Computed values

With LDA, we obtain for cation-deficient wurtzite Al0.75Sc0.25N with 4.17% of cation sites vacant to compensate O on 12.5% of anion sites (no applied stress, one quasirandom Al34Sc12N42O6 supercell, single-domain homogeneous reversal by way of the h-BN-type structure) a c-axis spontaneous polarization, half the polarization change on switching of 106.3 μC cm⁻². With PBEsol, we obtain for wurtzite GaN with B on 16.7% of the cation sites ((0001) film at 0% biaxial strain, one quasi-random Ga40B8N48 cell, uniform polarization reversal through the layered hexagonal structure) a c-axis spontaneous polarization, half the polarization change on switching of 142.2 μC cm⁻². With PBEsol, we obtain for wurtzite GaN in which Mg replaces 8.33% of the cations and O replaces 8.33% of the anions (no applied stress, one quasirandom Ga44Mg4N44O4 supercell, single-domain homogeneous reversal by way of the h-BN-type structure) a c-axis spontaneous polarization, half the polarization change on switching of 127.9 μC cm⁻². With r2SCAN, we obtain for wurtzite-type Al0.75Sc0.25N with yttrium substituted on 16.7% of the cation sites (-1% biaxially strained (0001) film, disorder represented by a single Al28Sc12Y8N48 SQS, concerted polarization flip through the flat-layered hexagonal structure) a c-axis spontaneous polarization, half the polarization change on switching of 107.2 μC cm⁻². With PBEsol, we obtain for wurtzite-type ZnO with magnesium substituted on 50% of the cation sites (0% biaxially strained (0001) film, disorder represented by a single Zn24Mg24O48 SQS, concerted polarization flip through the flat-layered hexagonal structure) a c-axis spontaneous polarization, half the polarization change on switching of 80.6 μC cm⁻². With r2SCAN, we obtain for wurtzite-type GaN with scandium substituted on 33.3% of the cation sites (-3% biaxially strained (0001) film, disorder represented by a single Ga32Sc16N48 SQS, concerted polarization flip through the flat-layered hexagonal structure) a c-axis spontaneous polarization, half the polarization change on switching of 131.1 μC cm⁻². Calculations on P6_3mc GaN ((0001) layer under equibiaxial strain of -2%, domain-wall-free polarity inversion through the h-BN-like layered structure) with r2SCAN yield a c-axis spontaneous polarization, half the polarization change on switching of 142.0 μC cm⁻². With PBEsol, we obtain for wurtzite GaN with B on 8.33% of the cation sites ((0001) film at -1% biaxial strain, one quasi-random Ga44B4N48 cell, uniform polarization reversal through the layered hexagonal structure) a c-axis spontaneous polarization, half the polarization change on switching of 141.9 μC cm⁻². With LDA, we obtain for wurtzite AlN with Gd on 33.3% of the cation sites ((0001) film at -2% biaxial strain, one quasi-random Al32Gd16N48 cell, uniform polarization reversal through the layered hexagonal structure) a c-axis spontaneous polarization, half the polarization change on switching of 120.3 μC cm⁻². With LDA, we obtain for ZrO2 (Pca2₁) ((111)-oriented layer strained biaxially by +3%, whole-crystal polarization flip where former spacer layers turn polar and former polar layers turn into spacers) (remark: not checked against measurements) a c-axis spontaneous polarization, half the polarization change on switching of 47.1 μC cm⁻². Calculations on wurtzite Al0.75Sc0.25N with O on 6.25% of the anion sites and compensating vacancies on 2.08% of the cation sites (stress-free, one quasi-random Al35Sc12N45O3 cell, uniform polarization reversal through the layered hexagonal structure) with r2SCAN yield a c-axis spontaneous polarization, half the polarization change on switching of 112.9 μC cm⁻². Calculations on wurtzite-type Al0.75Sc0.25N with gallium substituted on 8.33% of the cation sites (-1% biaxially strained (0001) film, disorder represented by a single Al32Sc12Ga4N48 SQS, concerted polarization flip through the flat-layered hexagonal structure) with r2SCAN+rVV10 yield a c-axis spontaneous polarization, half the polarization change on switching of 123.9 μC cm⁻², an average displacement of the anions with respect to the cations of 1.168 angstrom and an effective charge per anion over the polarization reversal path of -2.97 e. With LDA, we obtain for wurtzite-type AlN with yttrium substituted on 16.7% of the cation sites (+3% biaxially strained (0001) film, disorder represented by a single Al40Y8N48 SQS, concerted polarization flip through the flat-layered hexagonal structure) a c-axis spontaneous polarization, half the polarization change on switching of 103.5 μC cm⁻². With LDA, we obtain for wurtzite AlN in which Zn replaces 8.33% of the cations and O replaces 8.33% of the anions (no applied stress, one quasirandom Al44Zn4N44O4 supercell, single-domain homogeneous reversal by way of the h-BN-type structure) a c-axis spontaneous polarization, half the polarization change on switching of 132.4 μC cm⁻². With LDA, we obtain for wurtzite-type AlN with gadolinium substituted on 16.7% of the cation sites (-3% biaxially strained (0001) film, disorder represented by a single Al40Gd8N48 SQS, concerted polarization flip through the flat-layered hexagonal structure) a c-axis spontaneous polarization, half the polarization change on switching of 138.3 μC cm⁻². Calculations on wurtzite-type AlN with scandium substituted on 41.7% of the cation sites (-2% biaxially strained (0001) film, disorder represented by a single Al28Sc20N48 SQS, concerted polarization flip through the flat-layered hexagonal structure) with LDA yield a c-axis spontaneous polarization, half the polarization change on switching of 113.8 μC cm⁻². Calculations on P6_3mc ZnO (stress-free, uniform polarization reversal through the layered hexagonal structure) with PBEsol yield a c-axis spontaneous polarization, half the polarization change on switching of 85.6 μC cm⁻². Calculations on wurtzite-type GaN with scandium substituted on 8.33% of the cation sites (no applied stress, one quasirandom Ga44Sc4N48 supercell, single-domain homogeneous reversal by way of the h-BN-type structure) with r2SCAN yield a c-axis spontaneous polarization, half the polarization change on switching of 129.8 μC cm⁻². With r2SCAN+rVV10, we obtain for wurtzite-type Al0.67Sc0.33N with gallium substituted on 16.7% of the cation sites (+3% biaxially strained (0001) film, disorder represented by a single Al24Sc16Ga8N48 SQS, concerted polarization flip through the flat-layered hexagonal structure) a c-axis spontaneous polarization, half the polarization change on switching of 90.9 μC cm⁻², an average displacement of the anions with respect to the cations of 0.857 angstrom and an effective charge per anion over the polarization reversal path of -3.15 e. Calculations on wurtzite AlN with Zn on 12.5% of the cation sites and compensating vacancies on 4.17% of the N sites (stress-free, one quasi-random Al42Zn6N46 cell, uniform polarization reversal through the layered hexagonal structure) with PBEsol yield a c-axis spontaneous polarization, half the polarization change on switching of 122.7 μC cm⁻². With r2SCAN+rVV10, we obtain for wurtzite-type Ga0.75Sc0.25N with aluminum substituted on 50% of the cation sites (no applied stress, one quasirandom Al24Sc12Ga12N48 supercell, single-domain homogeneous reversal by way of the h-BN-type structure) a c-axis spontaneous polarization, half the polarization change on switching of 118.9 μC cm⁻², an average displacement of the anions with respect to the cations of 1.133 angstrom and an effective charge per anion over the polarization reversal path of -3.01 e. Calculations on wurtzite-type GaN with scandium substituted on 16.7% of the cation sites (+2% biaxially strained (0001) film, disorder represented by a single Ga40Sc8N48 SQS, concerted polarization flip through the flat-layered hexagonal structure) with LDA yield a c-axis spontaneous polarization, half the polarization change on switching of 119.5 μC cm⁻². Calculations on wurtzite-type Al0.75Sc0.25N with boron substituted on 8.33% of the cation sites (+3% biaxially strained (0001) film, disorder represented by a single Al32Sc12B4N48 SQS, concerted polarization flip through the flat-layered hexagonal structure) with r2SCAN yield a c-axis spontaneous polarization, half the polarization change on switching of 105.7 μC cm⁻². Calculations on wurtzite-type Ga0.75Sc0.25N with yttrium substituted on 4.17% of the cation sites (no applied stress, one quasirandom Ga34Sc12Y2N48 supercell, single-domain homogeneous reversal by way of the h-BN-type structure) with PBEsol yield a c-axis spontaneous polarization, half the polarization change on switching of 117.5 μC cm⁻². With r2SCAN+rVV10, we obtain for wurtzite-type Al0.67Sc0.33N with boron substituted on 16.7% of the cation sites (-1% biaxially strained (0001) film, disorder represented by a single Al24Sc16B8N48 SQS, concerted polarization flip through the flat-layered hexagonal structure) a c-axis spontaneous polarization, half the polarization change on switching of 108.2 μC cm⁻², an average displacement of the anions with respect to the cations of 0.979 angstrom and an effective charge per anion over the polarization reversal path of -2.97 e. Calculations on wurtzite-type Al0.75Sc0.25N with gallium substituted on 16.7% of the cation sites (no applied stress, one quasirandom Al28Sc12Ga8N48 supercell, single-domain homogeneous reversal by way of the h-BN-type structure) with PBEsol yield a c-axis spontaneous polarization, half the polarization change on switching of 118.4 μC cm⁻². With r2SCAN, we obtain for Y-doped polar orthorhombic HfO2 (Pca2₁) with Y on 6.25% of cation sites, compensating vacancies on 1.56% of O sites, and the dopants filling adjacent cation planes normal to b in turn (Hf30Y2O63 cell at zero stress, coherent polarization reversal via the tetragonal structure) a c-axis spontaneous polarization, half the polarization change on switching of 47.4 μC cm⁻². With PBEsol, we obtain for wurtzite-type Ga0.75Sc0.25N with yttrium substituted on 16.7% of the cation sites (no applied stress, one quasirandom Ga28Sc12Y8N48 supercell, single-domain homogeneous reversal by way of the h-BN-type structure) a c-axis spontaneous polarization, half the polarization change on switching of 103.2 μC cm⁻². With r2SCAN+rVV10, we obtain for wurtzite-type ZnO with magnesium substituted on 16.7% of the cation sites (-3% biaxially strained (0001) film, disorder represented by a single Zn40Mg8O48 SQS, concerted polarization flip through the flat-layered hexagonal structure) a c-axis spontaneous polarization, half the polarization change on switching of 97.6 μC cm⁻², an average displacement of the anions with respect to the cations of 1.433 angstrom and an effective charge per anion over the polarization reversal path of -1.93 e. With LDA, we obtain for wurtzite-type GaN with gadolinium substituted on 41.7% of the cation sites (no applied stress, one quasirandom Ga28Gd20N48 supercell, single-domain homogeneous reversal by way of the h-BN-type structure) a c-axis spontaneous polarization, half the polarization change on switching of 103.8 μC cm⁻². With r2SCAN+rVV10, we obtain for wurtzite-type Al0.75Sc0.25N with gallium substituted on 50% of the cation sites (no applied stress, one quasirandom Ga24Sc12Al12N48 supercell, single-domain homogeneous reversal by way of the h-BN-type structure) a c-axis spontaneous polarization, half the polarization change on switching of 121.0 μC cm⁻², an average displacement of the anions with respect to the cations of 1.183 angstrom and an effective charge per anion over the polarization reversal path of -3.00 e. Calculations on wurtzite AlN with Sc on 33.3% of the cation sites ((0001) film at -2% biaxial strain, one quasi-random Al32Sc16N48 cell, uniform polarization reversal through the layered hexagonal structure) with r2SCAN+rVV10 yield a c-axis spontaneous polarization, half the polarization change on switching of 123.3 μC cm⁻², an average displacement of the anions with respect to the cations of 1.182 angstrom and an effective charge per anion over the polarization reversal path of -2.95 e.